Computed values

[PBEsol on HSE06 geometries] 4H-SiC (space group P63mc), Ca on Si's site, 4H polytype, charge -1, spin 1/2, on the quasi-cubic site of Si, about Cs symmetry, nucleus: C with 3 Si at 1.80 to 1.81 Å and 1 Ca at 2.23 Å, 3.76 Å from the atom with the most spin, mean of 2 alike: isotropic ¹³C hyperfine coupling constant = 4.14 MHz, anisotropic ¹³C HFC A_aniso (A∥ = A_iso + 2A_aniso) = 7.26 MHz, integrated spin magnetization in the atom's Voronoi volume = 0.075 electrons
[HSE06-D3(BJ)//r²SCAN+rVV10] amorphous SiO2 with 4.1 OH per nm², reaction O-H* + O-GeMe3* → (O)2GeMe2* + CH4 (later ligand exchange; following O-H* + GeMe4 → O-GeMe3* + CH4; the grafted Ge is bonded to one O of the surface), 1.45 nm² cell (remark: one patch of a glass that a learned potential made): lowest unoccupied eigenvalue of the final-state slab (E_vac = 0, any gas-phase product removed) = -1.35 eV
[ωB97M-V/C-PCM//B3LYP-D4 with no outer waters] aqueous speciation reaction [CrO2(OH)2] + C6H8O7 = [CrO2(C6H7O7)(OH)] + H2O, ligand, in any protonation state: citrate (remark: not checked against measurements, and ωB97M-V/SMD's mean absolute error on binding constants is 9.3 log units): log10(Keq) at T = 25 °C = -4.1
[r²SCAN+rVV10] hydroxylated (001) surface of anatase TiO2 with 4.7 terminal OH groups per nm², surface O atom (bonded to Ti, and to Ti of the adsorbate; 0.4 Å above the adsorbate-free surface's top heavy atom) beside the adsorbed product of the step O-H* + TiCl4 → O-TiCl3* + HCl, coverage 0.78 per nm² (remark: the real surface's full reconstruction is left out; the product may have lower forms): O–Ti bond length = 1.86 Å, surface–adsorbate O–Ti bond length = 1.79 Å
[HSE06 on r²SCAN geometries] cubic GaP (gallium phosphide) (space group F-43m), Zn substituting for Ga at the P core of a 30° Shockley partial, Burgers vector 1/6⟨112⟩, line along ⟨110⟩, glide plane (111), core structure: glide set, with its core atoms paired along the line, one defect per 15.4 Å of line (remark: the same calculation in r2SCAN missed its lab check in Si; includes the potential of a charged line, which depends on the cell): defect–dislocation interaction energy at defect charge q = -1, with attraction counted as positive = 0.45 eV
[r2SCAN meta-GGA] a-In–Ga–Zn–O with cation ratio In:Ga:Zn = 3:2:1, Ga atom (bonded to 4 O and 1 H; to 4 O without the defect; 1.72 Å from the defect) at an O vacancy holding one H (charge +1; as H on metal; the missing O was bonded to 1 In, 1 Ga and 1 Zn; nearest metals Ga at 1.8 Å, Zn at 1.9 Å, In at 2.3 Å, Ga at 3.2 Å and Ga at 3.5 Å) (remark: not checked against measurements; a learned potential made the glass; without the cell's charged background, about 0.2 eV higher per unit of positive charge; with the core hole its sign may differ): Ga 1s BE shift (initial state only) vs. mean Ga BE of the defect-free film = 0.38 eV, ΔEB(Ga 1s, initial state) with respect to the same site in the defect-free cell = 0.54 eV
[PBEsol on rescaled r²SCAN geometries] cubic OsSi (osmium silicide) (space group Pm-3m), isolated 1.46 nm thick (110) slab, 7 atomic layers, 300 K, current along [001] (remark: not checked against measurements): ballistic conductance normalised to width = 11.7 G₀/nm, conductance per unit cross-section in the ballistic limit = 0.623 ×10¹⁵ S/m², ballistic G/A as a fraction of the bulk value = 1.40, electrical conductivity normalized to the bulk value for the same constant relaxation time = 0.824
[r²SCAN on HSE06 geometries] hexagonal La2O3 (space group P-3m1), Si on La's site next to a vacancy of O, charge 0, spin 1/2, on the O site with 4 La at a mean 2.39 Å, about Cs symmetry, nucleus: O with 1 Si at 1.71 Å and 3 La at 2.57 to 2.68 Å, 4.36 Å from the atom with the most spin, mean of 2 alike (remark: this charge is never the stable one; in a test radical the isotropic part was over 25% off the all-electron value): Fermi contact hyperfine coupling a_iso of ¹⁷O = -4.12 MHz, uniaxial hyperfine constant b of the oxygen-17 nucleus (A∥ = a + 2b) = -0.40 MHz
[a collision-limit estimate on PBE0-D3(BJ)] gas-phase reaction ReMe(CO)5 → Re(CO)5 + Me (remark: not checked against measurements): log10 of an upper bound on the high-pressure rate constant in s⁻¹ at 200 °C = -6.6, log10 of an upper bound on the high-pressure rate constant in s⁻¹ at 300 °C = -2.3, log10 of an upper bound on the high-pressure rate constant in s⁻¹ at 400 °C = 0.7
[HSE06 hybrid DFT] monoclinic ZrO2 (space group P2_1/c), substitutional Hf on the Zr site adjacent to substitutional Ta on the Zr site, charge 0, spin 1/2, about C1 symmetry, nucleus: Ta with 7 O at 2.01 to 2.24 Å, part of the defect and with the most spin (remark: transition-metal guests' couplings missed their lab check; the orbital term is left out, and may be large; the isotropic part lacks core polarization; in a test radical the isotropic part was over 25% off the all-electron value): dipolar hyperfine coupling constant of ¹⁸¹Ta (T in A∥ = a_iso + 2T) = 79.5 MHz
[r2SCAN meta-GGA] amorphous In-Ga-Zn oxide (In:Ga:Zn = 1:3:6), Zn atom (bonded to 4 O; 2.57 Å from the defect) at interstitial H (charge -1; as a hydroxyl; nearest metals Zn at 2.6 Å, Zn at 2.6 Å, Zn at 2.6 Å, Ga at 2.6 Å and Zn at 2.8 Å) (remark: not checked against measurements; a learned potential made the glass; it may ionize in a larger cell; metals trap two of the electrons, and in HSE06 such forms are almost never as stable as charge +1; includes a lasting rearrangement of the glass; without the cell's charged background, about 0.2 eV higher per unit of positive charge; with the core hole its sign may differ): Zn 1s BE shift (initial state only) vs. mean Zn BE of the defect-free film = 0.51 eV, ΔEB(Zn 1s, initial state) with respect to the same site in the defect-free cell = 0.05 eV
[CCSD(T)//ωB97X-D3(BJ)] gas-phase ion-pair formation e⁻ + Ti(iPr)Cl3 → TiCl3⁻ + iPr⁺ + e⁻ (remark: not checked against measurements; some of this molecule's thresholds have a large triples correction): thermodynamic threshold energy at 0 K = 7.72 eV
[HSE06 on r²SCAN+rVV10 geometries] freestanding Hf0.5Zr0.5O2 membrane with (001) faces and 3 cation layers, derived from the polar oIII polymorph (Pca2_1), polar axis c, Hf and Zr in alternate planes, 1×2 cell, with 1 × (O²⁻ added on the positive face and O²⁻ taken off on the negative face) per 53 Å² cell (remark: not checked against measurements; the bare film is only metastable; it may have no barrier to the lower form; only metastable): formation energy per surface charge pair, referenced to the bare film (negative values are favorable) = -2.060 eV, change in ionization potential relative to the bare film (from the bulk VBM, averaged over both surfaces) = 0.64 eV
[r²SCAN ΔSCF] GaN (gallium nitride), substitutional Be on the Ga site adjacent to a Be interstitial, charge +1, atom: Be with 4 N at 1.67 to 1.86 Å, 1 Be at 1.90 Å and 3 Ga at 2.31 to 2.41 Å, part of the defect (remark: such values missed their lab check, which had only other elements): Be 1s core-level binding energy shift relative to substitutional Be on the Ga site in charge state -1 = 1.82 eV
[r²SCAN on r²SCAN+rVV10 geometries] vitreous InGaZnO4, reaction Ga-O + HCl → Ga-Cl + H-O of one molecule with one Ga-O bond, mean over 3 typical bonds (remark: the same calculation in r2SCAN+rVV10 missed its lab check on reaction energies; a learned potential made the glass; the search is unsure in glasses with a metal; many such bonds gave no path; at some sites the attacked bond doesn't fully break; at some sites it includes a lasting rearrangement of the glass): ΔEr with respect to the isolated gas molecule and the empty glass host (exothermic if < 0) = 1.55 eV
[transition-state theory on RPBE with PBEsol's prefactor] a single Pt adatom at an A step (with a square microfacet) of Rh(111) (remark: the same calculation in r2SCAN+rVV10 missed its lab check on barriers; only a scale, as the barrier is under 3 kT): terrace diffusion hop rate per path at 400 °C = 7.9e+10 s⁻¹
[r²SCAN + T-matrix and Boltzmann transport] monoclinic HfO2, Cu interstitial, charge +1, no free-carrier scattering, 1e20 defects/cm³, 300 K, relaxation-time approximation (remark: this method missed its lab check on dopants that give free carriers; the defect's scattering is probably a little low; the host's anharmonic force constants fit less well than usual): 50% accumulation frequency of the lattice thermal conductivity = 2.3 THz, Λph at 50% cumulative κph = 37 nm
[optB88-vdW//rev-vdW-DF2] adsorbed SiH2(CH3)2 on W(110) (remark: the same calculation in rev-vdW-DF2 missed its lab check on binding energies): harmonic Gibbs free energy of adsorption at 10 Pa and 200 °C = -0.92 eV, harmonic Gibbs free energy of adsorption at 10 Pa and 300 °C = -0.66 eV, harmonic Gibbs free energy of adsorption at 10 Pa and 400 °C = -0.40 eV
[ωB97X-D3(BJ)] intermediate of the gas-phase reaction CoCp(CO)2 + SiF(OSiH3)3 → CoF(CO)2 + Si(OSiH3)3(cyclo[CHCHCHCHCH]), singlet, with both the old and the new bonds; second reactant: a molecular model of a fluoride; surface modeled: silica: molar entropy at 298 K and 1 bar referenced to the isolated reactants = -226.4 J/(mol K), overall charge on the first reactant's atoms by Hirshfeld (stockholder) partitioning = 0.44 e
[LAK on r²SCAN geometries] a-InZnO (In:Zn = 5:1), O atom (bonded to 2 In and 2 Zn at 1.94 to 2.20 Å), defect-free, quenched sample 5 (remark: such values missed their lab check; a learned potential made the glass; the sign means little, as η is near 1): ¹⁷O quadrupolar coupling constant C_Q = 1.29 MHz
[LAK on r²SCAN geometries] a-In–Ga–Zn–O with cation ratio In:Ga:Zn = 1:2:1, Ga atom (bonded to 4 O at 1.80 to 1.85 Å), defect-free, quenched sample 6 (remark: such values missed their lab check; a learned potential made the glass): ⁷¹Ga quadrupolar coupling constant C_Q = -8.7 MHz
[r²SCAN+rVV10] hydroxylated β-Ga2O3(010), with 5.8 terminal OH and 5.8 bridging OH per nm², reaction O-GaMe2* + OH → O-GaMe(OH)* + Me (ligand's substitution by a radical; following O-H* + GaMe3 → O-GaMe2* + CH4; the grafted Ga is bonded to one O and one OH of the surface), 1.37 nm² cell (remark: an electron probably moves on adsorption; the surface has already gained unpaired spins): ΔZPE_ads before reaction = 0.08 eV
[r²SCAN+rVV10] Cd-substituted wurtzite ZnS (41.7% cation-site substitution), stress-free, one quasi-random Zn28Cd20S48 cell, lowest unconstrained path found for polarization reversal in 48 formula units: volume per cation at the transition state = 44.26 Å^3, transition-state c/a ratio = 1.644, computed VBM–CBM gap (at the transition state) = 2.1 eV
[r2SCAN meta-GGA] a-In–Ga–Zn–O with cation ratio In:Ga:Zn = 2:1:1, Zn atom (bonded to 5 O; 3.92 Å from the defect) at an O vacancy holding one H (charge -1; as H on metal; the missing O was bonded to 1 Ga and 2 Zn; nearest metals Zn at 1.6 Å, Ga at 1.6 Å, Zn at 2.6 Å, Zn at 2.7 Å and Zn at 3.4 Å) (remark: not checked against measurements; a learned potential made the glass; it may ionize in a larger cell; metals trap two of the electrons, and in HSE06 such forms are almost never as stable as charge +1; without the cell's charged background, about 0.2 eV higher per unit of positive charge; with the core hole its sign may differ): Zn 1s BE shift (initial state only) vs. mean Zn BE of the defect-free film = -0.01 eV, ΔEB(Zn 1s, initial state) with respect to the same site in the defect-free cell = -0.03 eV
[PBE0-D3(BJ)//ωB97X-D3(BJ)] the gas-phase dissociative electron attachment e⁻ + Sc(NH2)(OEt)2 → Sc(OEt)2 + NH2⁻ (remark: not checked against measurements): thermodynamic threshold energy at 0 K = 3.55 eV
[r²SCAN with semicore states] a-GaZnO (Ga:Zn = 1:5), Zn atom (bonded to 4 O at 1.95 to 2.03 Å), defect-free, quenched sample 5 (remark: such values missed their lab check; a learned potential made the glass): ⁶⁷Zn quadrupole coupling constant (C_Q) = 33.4 MHz
[DD-r²SCAN] AlN (aluminum nitride), substitutional Ca on the Al site adjacent to a H interstitial, net spin 1 μB at charge +1 and 0 μB at charge 0 (remark: such barriers missed their lab check, and real ones can be far lower): Marcus barrier height for hole trapping at the defect with charge 0 = 0.01 eV
[PBEsol on rescaled r²SCAN geometries] cubic Ta (space group Im-3m), P bound to a monovacancy, vacancies in equilibrium, under 1 bar of P2, if no compound forms (remark: not checked against measurements; beyond the dilute limit, so only a formal value): log10 of the phosphorus solubility (atoms per host atom) at 100 °C = 18.2, log10 of the phosphorus solubility (atoms per host atom) at 400 °C = 8.5, log10 of the phosphorus solubility (atoms per host atom) at 800 °C = 4.0
[DFT (PBEsol)] In-substituted SrHfO3 perovskite (2 In replacing Hf, 1 O vacancy, 8-f.u. cell), lowest arrangement found, stress-free, space group Pm, pseudocubic axes a ≤ b ≤ c (remark: not checked against measurements; includes local shifts around the defects): mean polar off-centring of hafnium along the a axis = 0.000 Å, mean Hf polar displacement ⟨ub⟩ = 0.022 Å, c component of the average Hf polar displacement = 0.026 Å, ionic contribution to the polarization based on formal charges = 3.0 μC/cm²
[r²SCAN+rVV10] (111) surface of silicon with every outermost atom terminated by a single bromine atom, etch step (*Si)3SiBr + H2O(g) → (*Si)3Si(OH) + HBr(g) (H2O replacing Br), 1.15 nm² cell (remark: not checked against measurements): E_ads of the reactant (negative if bound) = -0.17 eV, reaction energy ΔEr (free reactants → free products) = 0.06 eV, ΔE_rxn from isolated reactants to adsorbed products (before desorption) = -0.24 eV, E_des of the gaseous product = 0.31 eV
[dielectric-dependent r²SCAN hybrid on r²SCAN geometries] AlAs (space group F-43m), interstitial Cu at the As core of the perfect 60° dislocation, Burgers vector 1/2⟨110⟩, line along ⟨110⟩, glide plane (111), core structure: glide set, with a 5/7 ring and a single period, one defect per 16.1 Å of line (remark: the same calculation in r2SCAN missed its lab check in Si; includes the potential of a charged line, which depends on the cell): defect–dislocation interaction energy at defect charge q = +1, with attraction counted as positive = 1.24 eV
[r2SCAN meta-GGA] ZnO (zinc oxide), substitutional Mg on the Zn site adjacent to an O vacancy, net spin 0 μB at charge +2 and 1 μB at charge +1 (remark: one charge is never the lowest (negative U); the pair isn't bound at some charges): offset ΔQ of the potential energy curve minima for charge states +2 and +1 = 6.50 amu^½ Å, maximum ionic displacement between the +2 and +1 charge states = 0.50 Å